Relaxed structures from a DFT study of Sc on Hf's site next to a vacancy of O in HfO2 (Pca21)

They can include metastable forms and reference structures, such as a clean host or a free molecule. Learned potentials proposed many of the starting structures, and made any amorphous part.

A periodic cell (Hf47O95Sc, charge +1), relaxed in HSE06:
143
Lattice="-5.245 -10.0681 5.0615 -5.245 5.0341 -10.1229 5.245 -5.0341 -10.1229" pbc="T T T"
Hf -0.174 -1.195 -17.677
O -1.435 -4.864 -16.445
O -1.414 0.182 -16.424
O -0.722 -2.188 -15.89
Hf -2.48 -6.239 -15.186
Hf 0.164 -3.869 -15.172
Hf -2.456 -1.181 -15.166
Sc -4.97 -9.096 -15.05
O -3.859 -5.237 -13.926
O -1.229 -4.844 -13.921
O -3.834 -0.183 -13.915
O -1.208 0.183 -13.905
O -1.913 -7.209 -13.387
O -4.541 -2.865 -13.389
O 0.723 -2.856 -13.371
O -1.918 -2.173 -13.356
O -4.517 -7.901 -13.339
Hf -0.167 -6.192 -12.66
Hf 2.478 -3.857 -12.666
Hf -2.798 -8.878 -12.625
Hf -5.412 -6.226 -12.645
Hf -2.794 -3.866 -12.649
Hf -0.174 -1.178 -12.641
Hf -2.792 1.177 -12.639
O -4.038 -10.256 -11.35
O -1.411 -9.875 -11.376
O -4.03 -5.225 -11.39
O 1.236 -5.193 -11.393
O -1.4 -4.834 -11.39
O 3.885 -4.786 -11.379
O -4.035 -0.193 -11.385
O -1.425 0.185 -11.374
O -5.964 -7.216 -10.856
O -0.707 -7.181 -10.859
O 2.028 -2.831 -10.862
O -5.954 -2.179 -10.854
O -3.325 -7.892 -10.816
O -3.327 -2.866 -10.846
O -0.677 -2.17 -10.83
O -3.312 2.145 -10.818
Hf 0.187 -8.842 -10.161
Hf -2.465 -11.243 -10.11
Hf -5.075 -8.888 -10.099
Hf -2.451 -6.198 -10.116
Hf 2.825 -6.176 -10.123
Hf -5.077 -3.863 -10.116
Hf 0.188 -3.86 -10.12
Hf -2.458 -1.18 -10.114
Hf -5.071 1.177 -10.113
O -1.209 -9.818 -8.867
O -3.835 -5.22 -8.857
O 1.419 -5.207 -8.858
O -6.463 -4.846 -8.859
O -1.192 -4.84 -8.862
O -3.844 -0.202 -8.855
O -6.462 0.182 -8.858
O -3.819 -10.256 -8.816
O 4.031 -4.893 -8.816
O -1.231 0.181 -8.841
O 0.768 -2.804 -8.363
O -1.858 -12.232 -8.287
O -4.518 -7.902 -8.282
O 0.71 -7.893 -8.329
O -7.149 -7.213 -8.317
O -1.927 -7.204 -8.308
O 3.329 -7.22 -8.311
O -4.543 -2.867 -8.31
O -7.179 -2.17 -8.317
O -1.91 -2.188 -8.309
O -4.548 2.156 -8.295
Hf -0.1 -11.144 -7.763
Hf -2.799 -8.89 -7.554
Hf 2.462 -8.875 -7.58
Hf -5.419 -6.191 -7.599
Hf -0.172 -6.219 -7.592
Hf -2.795 -3.864 -7.58
Hf 2.479 -3.876 -7.597
Hf -8.074 -3.845 -7.553
Hf -5.431 -1.183 -7.586
Hf -0.197 -1.181 -7.562
Hf -2.806 1.17 -7.586
O 1.165 -10.258 -6.352
O -4.086 -10.225 -6.287
O -1.397 -10.224 -6.305
O -9.201 -5.289 -6.313
O -4.025 -5.241 -6.323
O 1.212 -5.23 -6.327
O -1.405 -4.871 -6.325
O -6.644 -4.821 -6.32
O -4.051 -0.194 -6.319
O -1.424 0.186 -6.314
O 1.906 -7.906 -5.772
O -0.747 -7.296 -5.835
O -5.946 -7.188 -5.793
O -3.344 -2.864 -5.784
O -8.779 -2.788 -5.822
O 1.915 -2.847 -5.817
O -6.008 -2.202 -5.79
O -0.722 -2.189 -5.787
O -3.331 2.175 -5.771
O -3.306 -7.942 -5.74
Hf -7.686 -6.216 -5.058
Hf -2.458 -6.21 -5.053
Hf -5.079 -3.869 -5.054
Hf 0.183 -3.857 -5.056
Hf -5.129 -8.858 -5.033
Hf 0.167 -8.912 -5.036
Hf -2.462 -1.182 -5.047
Hf -2.643 -11.177 -4.95
O -1.261 -9.874 -3.796
O -3.833 -5.214 -3.801
O -1.205 -4.85 -3.806
O -6.462 -4.848 -3.789
O -3.844 -0.19 -3.796
O -1.217 0.187 -3.795
O -3.896 -10.208 -3.738
O -9.061 -5.268 -3.749
O -1.838 -12.293 -3.388
O -4.539 -2.854 -3.252
O 0.72 -2.844 -3.259
O -4.542 -7.869 -3.238
O -7.148 -7.226 -3.246
O -1.912 -7.19 -3.243
O -1.905 -2.163 -3.245
Hf -2.796 -8.849 -2.49
Hf -5.423 -6.192 -2.514
Hf -0.16 -6.2 -2.528
Hf -2.786 -3.849 -2.534
Hf -0.155 -1.154 -2.509
O -1.418 -9.891 -1.264
O -4.021 -5.202 -1.274
O -1.396 -4.835 -1.272
O -4.043 -10.251 -1.245
O -3.336 -7.882 -0.712
O -5.948 -7.181 -0.691
O -3.318 -2.833 -0.732
O -0.692 -2.153 -0.712
Hf -2.463 -11.234 0.017
Hf -5.089 -8.89 0.007
Hf -2.427 -6.203 -0.011
O -3.833 -5.199 1.231
O -3.841 -10.226 1.28
O -4.556 -7.875 1.8

A periodic cell (Hf47O95Sc, net moment 1 μB), relaxed in HSE06:
143
Lattice="-5.245 -10.0681 5.0615 -5.245 5.0341 -10.1229 5.245 -5.0341 -10.1229" pbc="T T T"
Hf -0.174 -1.169 -17.708
O -1.426 -4.858 -16.444
O -1.407 0.188 -16.434
O -0.71 -2.177 -15.896
Hf -2.47 -6.231 -15.181
Hf 0.168 -3.86 -15.17
Hf -2.45 -1.177 -15.173
Sc -5.023 -8.983 -15.114
O -3.842 -5.223 -13.921
O -1.216 -4.842 -13.914
O -3.834 -0.186 -13.914
O -1.211 0.187 -13.91
O -1.912 -7.207 -13.376
O -4.539 -2.862 -13.377
O 0.717 -2.858 -13.363
O -1.916 -2.172 -13.362
O -4.526 -7.893 -13.337
Hf -5.412 -6.224 -12.656
Hf -0.167 -6.198 -12.653
Hf -2.808 -8.887 -12.646
Hf -2.792 -3.864 -12.648
Hf 2.479 -3.857 -12.648
Hf -0.171 -1.175 -12.645
Hf -2.795 1.178 -12.641
O -4.034 -10.257 -11.368
O -1.409 -9.875 -11.385
O -4.029 -5.225 -11.388
O 1.221 -5.201 -11.387
O -1.405 -4.841 -11.386
O 3.851 -4.838 -11.394
O -4.033 -0.193 -11.383
O -1.416 0.185 -11.38
O -3.321 -7.9 -10.819
O -5.952 -7.205 -10.839
O -0.703 -7.191 -10.844
O -3.325 -2.865 -10.84
O 1.988 -2.851 -10.833
O -5.951 -2.176 -10.845
O -0.687 -2.171 -10.833
O -3.316 2.152 -10.821
Hf -2.457 -11.236 -10.117
Hf -5.074 -8.888 -10.108
Hf 0.179 -8.87 -10.138
Hf -2.453 -6.206 -10.117
Hf 2.815 -6.185 -10.119
Hf -5.078 -3.865 -10.117
Hf 0.178 -3.862 -10.115
Hf -2.454 -1.177 -10.114
Hf -5.072 1.176 -10.111
O -1.212 -9.851 -8.865
O -3.836 -5.221 -8.856
O 1.404 -5.223 -8.856
O -6.46 -4.849 -8.857
O -1.207 -4.842 -8.859
O -3.837 -0.195 -8.852
O -6.46 0.183 -8.855
O -3.828 -10.254 -8.837
O 4.013 -4.865 -8.836
O -1.217 0.184 -8.85
O -1.893 -12.223 -8.287
O -4.533 -7.899 -8.293
O 0.704 -7.9 -8.313
O -7.159 -7.207 -8.309
O -1.922 -7.203 -8.304
O 3.329 -7.217 -8.309
O -4.541 -2.866 -8.308
O 0.727 -2.846 -8.327
O -7.167 -2.174 -8.314
O -1.915 -2.179 -8.309
O -4.545 2.164 -8.298
Hf -0.139 -11.197 -7.668
Hf -2.793 -8.894 -7.572
Hf 2.457 -8.885 -7.581
Hf -5.42 -6.2 -7.59
Hf -0.17 -6.213 -7.589
Hf -8.067 -3.853 -7.562
Hf -2.794 -3.862 -7.583
Hf 2.467 -3.873 -7.595
Hf -5.424 -1.181 -7.582
Hf -0.181 -1.181 -7.576
Hf -2.801 1.177 -7.584
O 1.181 -10.259 -6.33
O -4.056 -10.243 -6.307
O -1.415 -10.018 -6.326
O -9.226 -5.269 -6.327
O -4.025 -5.231 -6.323
O 1.216 -5.227 -6.324
O -1.404 -4.855 -6.324
O -6.643 -4.828 -6.322
O -4.043 -0.188 -6.319
O -1.415 0.186 -6.322
O -3.316 -7.917 -5.759
O 1.914 -7.902 -5.774
O -5.951 -7.195 -5.783
O -0.723 -7.244 -5.801
O -3.333 -2.862 -5.781
O 1.919 -2.859 -5.788
O -8.661 -2.819 -5.813
O -5.97 -2.182 -5.779
O -0.71 -2.178 -5.783
O -3.324 2.172 -5.767
Hf -7.706 -6.2 -5.061
Hf -2.453 -6.208 -5.054
Hf -5.076 -3.864 -5.054
Hf 0.18 -3.855 -5.052
Hf -2.533 -11.207 -5.006
Hf -5.1 -8.874 -5.048
Hf 0.17 -8.903 -5.047
Hf -2.456 -1.176 -5.049
O -3.854 -10.24 -3.777
O -1.232 -9.873 -3.797
O -9.08 -5.243 -3.773
O -3.835 -5.218 -3.795
O -6.464 -4.846 -3.795
O -1.209 -4.849 -3.799
O -3.835 -0.187 -3.791
O -1.215 0.193 -3.798
O -1.902 -12.249 -3.283
O -1.91 -2.17 -3.25
O -4.542 -7.887 -3.243
O -7.158 -7.213 -3.242
O -1.915 -7.198 -3.245
O -4.539 -2.858 -3.248
O 0.71 -2.856 -3.246
Hf -2.793 -8.874 -2.51
Hf -5.423 -6.2 -2.521
Hf -0.165 -6.204 -2.525
Hf -2.788 -3.851 -2.526
Hf -0.159 -1.154 -2.509
O -4.035 -10.255 -1.262
O -1.412 -9.88 -1.264
O -4.027 -5.214 -1.266
O -1.404 -4.844 -1.265
O -3.331 -7.89 -0.719
O -5.951 -7.194 -0.705
O -3.323 -2.848 -0.723
O -0.698 -2.17 -0.712
Hf -2.454 -11.238 0.009
Hf -5.08 -8.894 0.002
Hf -2.441 -6.209 0.002
O -3.842 -10.242 1.264
O -3.836 -5.218 1.258
O -4.553 -7.889 1.801

A periodic cell (Hf47O95Sc, charge -1), relaxed in HSE06:
143
Lattice="-5.245 -10.0681 5.0615 -5.245 5.0341 -10.1229 5.245 -5.0341 -10.1229" pbc="T T T"
Hf -0.167 -1.181 -17.709
O -1.409 -4.843 -16.46
O -1.408 0.186 -16.442
O -0.699 -2.169 -15.893
Hf -2.449 -6.213 -15.184
Hf 0.176 -3.864 -15.181
Hf -2.449 -1.18 -15.179
O -3.838 -5.233 -13.918
O -1.214 -4.845 -13.919
O -3.832 -0.191 -13.915
O -1.212 0.186 -13.915
O -4.545 -7.902 -13.367
O -1.934 -7.197 -13.366
O -4.535 -2.873 -13.383
O 0.708 -2.859 -13.371
O -1.916 -2.17 -13.365
Hf -2.792 -8.891 -12.648
Hf -5.415 -6.21 -12.649
Hf -0.169 -6.213 -12.647
Hf -2.799 -3.86 -12.649
Hf 2.454 -3.86 -12.646
Hf -0.166 -1.174 -12.646
Hf -2.788 1.173 -12.647
O -4.031 -10.253 -11.383
O -1.408 -9.877 -11.387
O -4.035 -5.221 -11.389
O 1.209 -5.218 -11.383
O -1.414 -4.837 -11.371
O 3.832 -4.849 -11.384
O -4.003 -0.196 -11.392
O -1.396 0.192 -11.385
O -3.33 -7.893 -10.837
O -5.947 -7.206 -10.837
O -0.715 -7.204 -10.838
O -3.325 -2.866 -10.839
O 1.915 -2.865 -10.833
O -5.959 -2.175 -10.834
O -0.701 -2.171 -10.838
O -3.322 2.171 -10.841
Hf -5.076 1.162 -10.153
Hf -2.446 -11.24 -10.117
Hf -5.072 -8.892 -10.112
Hf 0.181 -8.895 -10.118
Hf -2.454 -6.206 -10.115
Hf 2.789 -6.212 -10.105
Hf 0.167 -3.862 -10.108
Hf -5.082 -3.846 -10.124
Hf -2.452 -1.173 -10.122
O -3.833 -10.251 -8.851
O -1.214 -9.88 -8.851
O -3.84 -5.221 -8.858
O -6.462 -4.844 -8.858
O -3.842 -0.189 -8.863
O -6.466 0.195 -8.886
O -1.216 0.189 -8.853
O 1.405 -5.221 -8.846
O -1.216 -4.845 -8.825
O 4.034 -4.844 -8.847
O -1.918 -12.238 -8.307
O -4.542 -7.896 -8.299
O 0.692 -7.904 -8.283
O -7.166 -7.203 -8.306
O -1.925 -7.202 -8.308
O 3.322 -7.196 -8.284
O -4.539 -2.862 -8.314
O 0.708 -2.859 -8.306
O -7.169 -2.165 -8.315
O -1.918 -2.174 -8.313
O -4.544 2.169 -8.318
Hf -0.167 -11.244 -7.589
Hf -2.79 -8.888 -7.571
Hf 2.449 -8.899 -7.595
Hf -5.414 -6.197 -7.582
Hf -0.174 -6.224 -7.57
Hf -8.038 -3.858 -7.59
Hf -2.802 -3.859 -7.581
Hf 2.445 -3.858 -7.57
Hf -5.423 -1.175 -7.596
Hf -0.178 -1.177 -7.579
Hf -2.797 1.175 -7.589
O -4.028 -10.263 -6.32
O 1.217 -10.261 -6.325
O -1.407 -9.897 -6.324
O -9.277 -5.225 -6.324
O -4.029 -5.213 -6.334
O 1.208 -5.232 -6.317
O -6.656 -4.848 -6.325
O -1.413 -4.819 -6.251
O -4.041 -0.18 -6.332
O -1.411 0.186 -6.32
O -0.706 -12.246 -5.774
O -3.313 -7.912 -5.756
O 1.925 -7.903 -5.774
O -5.943 -7.202 -5.775
O -0.714 -7.234 -5.803
O -8.575 -2.865 -5.776
O 1.922 -2.88 -5.756
O -3.338 -2.845 -5.805
O -5.957 -2.173 -5.788
O -0.697 -2.178 -5.784
O -3.329 2.179 -5.783
Hf 0.169 -13.938 -5.059
Hf -2.453 -11.245 -5.051
Hf -5.066 -8.889 -5.051
Hf 0.175 -8.896 -5.059
Hf -7.693 -6.208 -5.054
Hf -2.439 -6.191 -5.007
Hf -5.05 -3.852 -5.036
Hf 0.135 -3.9 -5.032
Hf -2.439 -1.197 -5.036
O -3.835 -10.254 -3.789
O -1.215 -9.876 -3.793
O -9.078 -5.222 -3.791
O -3.817 -5.211 -3.799
O -6.456 -4.841 -3.792
O -3.831 -0.176 -3.795
O -1.214 0.198 -3.787
O -4.561 -2.826 -3.272
O -1.886 -2.191 -3.285
O -1.922 -12.239 -3.237
O -4.535 -7.893 -3.241
O -7.157 -7.204 -3.245
O -1.913 -7.18 -3.223
O 0.683 -2.903 -3.219
Hf -0.161 -6.179 -2.58
Hf -2.791 -8.888 -2.519
Hf -5.391 -6.189 -2.526
Sc -2.834 -3.814 -2.473
Hf -0.189 -1.195 -2.526
O -4.03 -10.256 -1.264
O -1.412 -9.886 -1.265
O -1.37 -4.845 -1.343
O -4.038 -5.232 -1.243
O -3.33 -7.897 -0.715
O -5.951 -7.205 -0.713
O -0.706 -2.164 -0.701
O -3.345 -2.851 -0.642
Hf -2.457 -11.25 0.006
Hf -5.077 -8.893 0.007
Hf -2.438 -6.184 -0.044
O -3.841 -10.269 1.268
O -3.835 -5.229 1.271
O -4.545 -7.906 1.821

A periodic cell (Hf47O95Sc, charge +1), relaxed in DD-r2SCAN (21.2% exact exchange):
143
Lattice="-5.2256 -10.0338 5.043 -5.2256 5.0169 -10.086 5.2256 -5.0169 -10.086" pbc="T T T"
Hf -0.171 -1.189 -17.614
O -1.419 -4.843 -16.386
O -1.399 0.185 -16.364
O -0.711 -2.175 -15.82
Hf -2.468 -6.215 -15.131
Hf 0.164 -3.86 -15.117
Hf -2.446 -1.177 -15.112
Sc -4.958 -9.064 -15
O -3.851 -5.227 -13.876
O -1.231 -4.824 -13.871
O -3.825 -0.189 -13.865
O -1.209 0.186 -13.854
O -4.506 -7.883 -13.277
O -1.911 -7.179 -13.327
O -4.53 -2.865 -13.329
O 0.715 -2.855 -13.311
O -1.917 -2.16 -13.295
Hf -2.786 -8.853 -12.58
Hf -5.389 -6.204 -12.597
Hf -0.166 -6.171 -12.614
Hf -2.782 -3.856 -12.603
Hf 2.47 -3.848 -12.62
Hf -0.172 -1.174 -12.595
Hf -2.779 1.169 -12.593
O 1.24 -5.183 -11.352
O -4.013 -10.228 -11.31
O -1.396 -9.836 -11.334
O -4.006 -5.214 -11.348
O -1.386 -4.813 -11.349
O 3.877 -4.768 -11.339
O -4.011 -0.199 -11.344
O -1.411 0.188 -11.333
O -3.305 -7.874 -10.766
O -5.934 -7.186 -10.802
O -0.697 -7.151 -10.806
O -3.308 -2.865 -10.794
O 2.025 -2.83 -10.811
O -5.924 -2.166 -10.802
O -0.668 -2.157 -10.779
O -3.293 2.13 -10.766
Hf -2.454 -11.204 -10.073
Hf -5.055 -8.862 -10.062
Hf 0.186 -8.817 -10.123
Hf -2.442 -6.178 -10.079
Hf 2.814 -6.157 -10.086
Hf -5.058 -3.853 -10.078
Hf 0.187 -3.851 -10.084
Hf -2.449 -1.176 -10.077
Hf -5.052 1.17 -10.076
O -3.81 -10.228 -8.785
O -1.21 -9.784 -8.832
O -3.828 -5.21 -8.825
O 1.406 -5.198 -8.826
O 4.009 -4.874 -8.784
O -6.447 -4.824 -8.825
O -1.195 -4.819 -8.83
O -3.836 -0.208 -8.823
O -6.444 0.186 -8.827
O -1.232 0.184 -8.81
O 0.703 -7.876 -8.287
O -7.127 -7.183 -8.274
O -1.924 -7.174 -8.266
O 3.311 -7.19 -8.268
O -4.53 -2.867 -8.267
O 0.761 -2.804 -8.322
O -7.156 -2.157 -8.275
O -1.908 -2.175 -8.267
O -4.536 2.14 -8.253
O -1.856 -12.186 -8.247
O -4.505 -7.883 -8.239
Hf -0.098 -11.112 -7.733
Hf 2.455 -8.849 -7.553
Hf -5.397 -6.17 -7.57
Hf -0.169 -6.197 -7.566
Hf -2.782 -3.855 -7.552
Hf 2.471 -3.868 -7.569
Hf -5.408 -1.179 -7.559
Hf -2.794 1.162 -7.558
Hf -2.785 -8.864 -7.526
Hf -8.041 -3.837 -7.528
Hf -0.195 -1.177 -7.535
O -4.062 -10.198 -6.266
O -1.382 -10.184 -6.278
O 1.171 -10.231 -6.331
O -9.161 -5.276 -6.292
O -4.001 -5.23 -6.301
O 1.217 -5.22 -6.305
O -6.613 -4.801 -6.297
O -1.39 -4.85 -6.302
O -4.026 -0.202 -6.297
O -1.409 0.189 -6.292
O -0.737 -7.265 -5.803
O -5.916 -7.158 -5.759
O -3.323 -2.864 -5.75
O -8.739 -2.785 -5.792
O 1.915 -2.846 -5.785
O -5.977 -2.189 -5.757
O -0.711 -2.176 -5.754
O -3.285 -7.925 -5.706
O 1.906 -7.89 -5.739
O -3.31 2.158 -5.738
Hf 0.166 -8.888 -5.02
Hf -5.108 -8.832 -5.015
Hf -7.657 -6.194 -5.038
Hf -2.447 -6.19 -5.035
Hf -5.059 -3.859 -5.035
Hf 0.182 -3.848 -5.038
Hf -2.452 -1.178 -5.029
Hf -2.631 -11.141 -4.932
O -1.262 -9.836 -3.78
O -3.825 -5.205 -3.787
O -6.445 -4.827 -3.775
O -1.207 -4.83 -3.792
O -3.835 -0.197 -3.783
O -1.218 0.189 -3.783
O -3.886 -10.182 -3.727
O -9.035 -5.257 -3.737
O -1.834 -12.248 -3.365
O -4.53 -7.853 -3.214
O -7.127 -7.195 -3.221
O -1.91 -7.16 -3.219
O -4.527 -2.854 -3.227
O 0.713 -2.844 -3.235
O -1.903 -2.151 -3.222
Hf -2.784 -8.823 -2.482
Hf -5.4 -6.171 -2.504
Hf -0.157 -6.179 -2.519
Hf -2.773 -3.84 -2.525
Hf -0.152 -1.15 -2.501
O -1.403 -9.854 -1.258
O -3.997 -5.193 -1.27
O -1.382 -4.815 -1.268
O -4.019 -10.224 -1.243
O -3.315 -7.865 -0.698
O -5.917 -7.151 -0.676
O -3.298 -2.834 -0.718
O -0.682 -2.141 -0.697
Hf -2.454 -11.197 0.017
Hf -5.069 -8.864 0.005
Hf -2.418 -6.182 -0.012
O -3.823 -5.187 1.224
O -3.833 -10.2 1.274
O -4.543 -7.858 1.802

A periodic cell (Hf47O95Sc, net moment 1 μB), relaxed in DD-r2SCAN (21.2% exact exchange):
143
Lattice="-5.2256 -10.0338 5.043 -5.2256 5.0169 -10.086 5.2256 -5.0169 -10.086" pbc="T T T"
Hf -0.173 -1.163 -17.647
O -1.412 -4.835 -16.387
O -1.394 0.193 -16.377
O -0.701 -2.162 -15.828
Sc -5.012 -8.949 -15.065
Hf -2.461 -6.208 -15.127
Hf 0.166 -3.85 -15.118
Hf -2.442 -1.172 -15.12
O -3.835 -5.211 -13.871
O -1.219 -4.821 -13.866
O -3.827 -0.192 -13.866
O -1.214 0.191 -13.862
O -4.516 -7.873 -13.277
O -1.912 -7.176 -13.317
O -4.529 -2.861 -13.318
O 0.707 -2.857 -13.305
O -1.916 -2.157 -13.304
Hf -2.797 -8.86 -12.603
Hf -5.391 -6.2 -12.608
Hf -0.166 -6.177 -12.609
Hf -2.781 -3.853 -12.603
Hf 2.468 -3.848 -12.605
Hf -0.17 -1.17 -12.601
Hf -2.784 1.171 -12.597
O 3.842 -4.818 -11.356
O -4.011 -10.229 -11.331
O -1.396 -9.837 -11.346
O -4.007 -5.213 -11.348
O 1.223 -5.191 -11.349
O -1.393 -4.82 -11.347
O -4.01 -0.198 -11.344
O -1.403 0.189 -11.341
O -3.302 -7.881 -10.77
O -5.923 -7.173 -10.787
O -0.694 -7.16 -10.793
O -3.308 -2.863 -10.79
O 1.983 -2.851 -10.785
O -5.922 -2.162 -10.795
O -0.68 -2.157 -10.784
O -3.298 2.137 -10.771
Hf -2.449 -11.198 -10.082
Hf -5.056 -8.861 -10.073
Hf 0.177 -8.844 -10.102
Hf -2.445 -6.184 -10.082
Hf 2.802 -6.164 -10.085
Hf -5.06 -3.854 -10.081
Hf 0.176 -3.852 -10.081
Hf -2.446 -1.172 -10.08
Hf -5.055 1.169 -10.076
O -3.822 -10.226 -8.808
O -1.215 -9.815 -8.833
O -3.83 -5.211 -8.825
O 1.39 -5.213 -8.827
O -6.445 -4.827 -8.826
O -1.211 -4.821 -8.829
O 3.99 -4.844 -8.807
O -3.831 -0.201 -8.822
O -6.444 0.188 -8.825
O -1.22 0.188 -8.82
O -4.523 -7.88 -8.252
O 0.695 -7.882 -8.272
O -7.139 -7.176 -8.268
O -1.921 -7.172 -8.263
O 3.31 -7.186 -8.268
O -4.53 -2.864 -8.267
O 0.717 -2.845 -8.287
O -7.147 -2.16 -8.274
O -1.914 -2.165 -8.268
O -4.535 2.149 -8.258
O -1.893 -12.177 -8.247
Hf -0.139 -11.162 -7.639
Hf 2.448 -8.858 -7.556
Hf -5.399 -6.178 -7.564
Hf -0.169 -6.19 -7.564
Hf -2.783 -3.852 -7.558
Hf 2.458 -3.863 -7.57
Hf -5.403 -1.175 -7.557
Hf -0.18 -1.176 -7.552
Hf -2.789 1.17 -7.559
Hf -2.782 -8.867 -7.546
Hf -8.035 -3.844 -7.538
O -4.033 -10.215 -6.288
O 1.185 -10.231 -6.309
O -1.401 -9.977 -6.303
O -9.186 -5.256 -6.308
O -4.003 -5.22 -6.302
O 1.219 -5.216 -6.304
O -6.612 -4.807 -6.301
O -1.391 -4.834 -6.304
O -4.019 -0.194 -6.299
O -1.402 0.19 -6.302
O -5.922 -7.164 -5.751
O -0.714 -7.212 -5.769
O 1.918 -2.857 -5.757
O -8.621 -2.817 -5.783
O -0.701 -2.164 -5.752
O -3.297 -7.899 -5.728
O 1.913 -7.883 -5.742
O -3.314 -2.862 -5.75
O -5.94 -2.168 -5.747
O -3.306 2.156 -5.736
Hf -2.521 -11.17 -4.992
Hf 0.168 -8.875 -5.031
Hf -5.081 -8.847 -5.032
Hf -7.678 -6.178 -5.043
Hf -2.444 -6.186 -5.038
Hf -5.058 -3.854 -5.038
Hf 0.178 -3.845 -5.036
Hf -2.447 -1.171 -5.033
O -3.846 -10.213 -3.767
O -1.233 -9.836 -3.785
O -9.055 -5.23 -3.763
O -3.829 -5.208 -3.784
O -6.448 -4.825 -3.783
O -1.212 -4.828 -3.787
O -3.829 -0.194 -3.78
O -1.218 0.196 -3.788
O -1.901 -12.201 -3.261
O -4.532 -7.87 -3.221
O -7.138 -7.181 -3.22
O -1.914 -7.168 -3.223
O -4.528 -2.858 -3.225
O 0.701 -2.855 -3.224
O -1.91 -2.156 -3.229
Hf -2.782 -8.848 -2.504
Hf -5.401 -6.178 -2.514
Hf -0.164 -6.182 -2.518
Hf -2.777 -3.841 -2.518
Hf -0.159 -1.15 -2.502
O -4.012 -10.227 -1.262
O -1.4 -9.842 -1.261
O -4.005 -5.204 -1.264
O -1.391 -4.823 -1.263
O -3.312 -7.872 -0.707
O -5.922 -7.163 -0.692
O -3.305 -2.847 -0.71
O -0.69 -2.157 -0.7
Hf -2.447 -11.199 0.008
Hf -5.062 -8.867 -0.001
Hf -2.433 -6.187 -0.001
O -3.836 -10.214 1.256
O -3.829 -5.206 1.25
O -4.541 -7.871 1.803
